r²SCAN+rVV10 predicts that NaBi₃S₅ (sodium bismuth sulfide) in P-1 has a mean atomic volume of 26.0 Å³ per atom.